Computed values

According to RPBE ΔSCF on r2SCAN+rVV10 geometries, a surface Ta atom (bonded to 5 N and H, and to C of the adsorbate; 0.7 Å below the adsorbate-free surface's top heavy atom; one of 2 alike) beside intact adsorbed AlMe3 on distorted cubic TaN(100) without adsorbates (coverage 0.65 per nm²) (remark: its lab check passed, but had no case like this; the thin slab distorts; the surface is metastable, as it has a lower form; the slab is probably too thin, so it may be 0.4 eV off; its calibration, in a metal, may not carry over) has a Ta 4f7/2 binding energy (referenced to the Fermi level, calibrated to one measured line) of 23.80 eV.